{"formula": "Au5CuBi4", "sg": "I4", "case": "(110) surface, 18.2 Å film", "xc": "DFT-PBEsol", "surface formation energy [J m-2]": 0.52}
{"formula": "tantalum platinum germanide TaPtGe", "sg": "Pnma, No. 62", "xc": "DFT-PBEsol", "average volume per atom [Å³/atom]": 15.7}
{"formula": "Mg1 S5 Se3 Zn7", "sg": "Cm, No. 8", "case": "neutral vacant Zn site (site 1 of 7), 32-atom cell", "xc": "DFT (r2SCAN)", "average displacement of first-nearest-neighbor atoms away from the defect site [Å]": -0.042, "maximum change in position of a host atom [Å]": 0.108}
{"formula": "zirconium niobium nitride ZrNb2N", "sg": "P4/nmm, No. 129", "xc": "DFT-PBEsol", "average volume per atom [Å³/atom]": 15.0}
{"formula": "ordered BaSe0.5S1.5", "sg": "P1, No. 1", "xc": "DFT-PBEsol", "polycrystalline P-wave velocity [km/s]": 3.648, "vt (polycrystal) [km/s]": 1.765, "Debye characteristic temperature from elastic data [K]": 191.8}
{"formula": "Be2 S1 Se4 Zn3", "sg": "I-4m2, No. 119", "case": "neutral antisite Zn on the S sublattice, 50-atom cell", "xc": "hybrid DFT (HSE06)", "theoretical largest gap near EF [eV]": 1.589, "theoretical energy of the lowest unoccupied state relative to the highest occupied state [eV]": 1.218, "total magnetic moment per cell [Bohr magnetons]": 2, "largest local spin magnetic moment μ_spin [Bohr magnetons]": 0.221}
{"formula": "orthorhombic SrHfO3", "sg": "Pnma, No. 62", "case": "Ba replacing Sr, 1 in 8", "xc": "DFT (r2SCAN)", "substitution energy [eV]": 0.23}
{"formula": "copper chromium sulfide Cu2CrS4", "sg": "P-42m, No. 111", "xc": "r2SCAN+rVV10", "electron band mass [mₑ]": 2.17}